First-principles data

Within hybrid DFT (HSE06), ZnCrAs2O7 (P21/c, #14) is found to have a calculated least direct gap of 2.22 eV.